Calculated properties

| Compound | Space group | Method | net magnetization [μB/atom] |
|---|---|---|---|
| CaNbN2 | #166 | r2SCAN | 0.00 |